Computed values

According to r2SCAN, an H atom (of a hydroxyl; nearest O at 0.982 and 1.73 Å; its O has Ga at 2.04 Å (which has 5 O), In at 2.09 Å (6 O)) at interstitial H (charge +1; as a hydroxyl; nearest metals In at 2.7 Å, Ga at 2.7 Å, In at 2.7 Å, Ga at 2.8 Å and In at 2.9 Å) in non-crystalline In-Ga oxide of metal composition In:Ga = 1:1 (remark: such values missed their lab check, which had only other elements; a learned potential made the glass; includes a lasting rearrangement of the glass) has a quadrupole coupling C_Q of ²H of 0.234 MHz and a field-gradient asymmetry η of 0.06.
According to scalar-relativistic ωB97M-V, a pair of neutral Si and Rb atoms in vacuum (lowest electronic state found, relative to the separate atoms) (remark: not checked against measurements) has an interaction energy (1.1 Å apart) of 77.53 eV, an interaction energy (1.2 Å apart) of 52.91 eV, an interaction energy (1.3 Å apart) of 35.99 eV, an interaction energy (1.4 Å apart) of 24.54 eV, an interaction energy (1.5 Å apart) of 16.84 eV and an interaction energy (1.6 Å apart) of 11.64 eV.
At the rev-vdW-DF2 on r2SCAN+rVV10 geometries level, one HCl molecule in SiCO glass without hydrogen (carbon content 9 at.%, represented by Si42C10O64) (at one cell's bottleneck, in a ring of 12 Si, 1 C and 11 O atoms, centred 2.72 Å from the nearest atom of the undisturbed glass, closest contact H to O 1.94 Å) (remark: not checked against measurements; the glass is a bond-switching model; for the intact gas, which may also react with the glass; the top is approximate, as no saddle converged) shows a barrier to permeation (highest point of the easiest path through the glass, relative to the free gas) of -0.08 eV and a barrier to diffusion (highest point of the easiest path through the glass, relative to the lowest site) of 0.33 eV.
At the PBEsol on r2SCAN+rVV10 geometries level, a shorted PbTiO3 FeCAP (P4mm phase, (001) orientation) with RuO2-terminated SrRuO3(001) on both sides (13 cation planes thick, ending in PbO, cubic perovskite SrRuO3 strained to fit the film, abrupt single-domain model) (remark: the same calculation in HSE06 missed its lab check; a band edge is near the Fermi level in r2SCAN+rVV10, so carriers may spill into the film) shows an electron barrier (interface that the polarization points away from) of 0.92 eV, an electron barrier (interface that the polarization points toward) of -0.04 eV, a hole barrier (interface that the polarization points away from) of 0.69 eV and a hole barrier (interface that the polarization points toward) of 1.65 eV.
At the PBEsol on HSE06 geometries level, the (Al_{Si} + Cu_{i}) complex in alpha-quartz SiO2 (charge -1, spin 1/2, about C2 symmetry) (remark: this charge is never the stable one) shows a net spin on all the Al atoms of 0.00 electrons, a net spin on all the Cu atoms of 0.33 electrons, a net spin on all the O atoms of 0.47 electrons and a net spin on all the Si atoms of 0.20 electrons.
According to PBEsol, pseudomorphic Ag/Pd(111) (remark: the same calculation in r2SCAN+rVV10 missed its lab check on wetting) has an energy per atom to add monolayer 1 from the unstrained bulk metal (negative if it wets) of -0.29 eV, an energy per atom to add monolayer 2 from the unstrained bulk metal of 0.02 eV, an energy per atom to add monolayer 3 from the unstrained bulk metal of 0.07 eV, a change in surface energy from the first monolayer, against the bulk metal of -0.72 J/m², a binding energy per atom of the first monolayer against free atoms (positive if bound) of 3.38 eV and an energy per atom to bury the first monolayer under the substrate's top layer of 0.15 eV.
At the one-shot HSE06 on r2SCAN+rVV10 orbitals and geometries level, an unsupported 8-cation-layer (011) slab cleaved from ferroelectric o-Hf0.5Zr0.5O2 (Pca21) (polar axis c, Hf and Zr in alternate planes, at +3% biaxial strain, with 1 × (OH⁻ added on the positive face and H⁺ added on the negative face) per 40 Å² cell) (remark: not checked against measurements) shows a surface energy (mean of both faces, relative to the equally strained crystal and free H2O at 0 K) of 1.12 J/m², an energy relative to the bulk monoclinic (P21/c) phase without strain and free H2O at 0 K of 473.9 meV per cation and an energy of the equally strained crystal that it was cut from relative to the bulk monoclinic (P21/c) phase without strain of 127.7 meV per cation.
At the BEEF-vdW on rev-vdW-DF2 geometries level, an ordered monolayer of the thiol C12H10S (R-SH → RS* + ½ H2, R = biphenyl-4-yl) on pristine Pt(111) (remark: not checked against measurements; a small difference, which magnifies errors) shows a reaction energy per added molecule (on going from 3.75 to 4.28 per nm², negative if favourable) of -0.5 eV and a reaction energy per added molecule (on going from 4.28 to 5.00 per nm², negative if favourable) of 1.5 eV.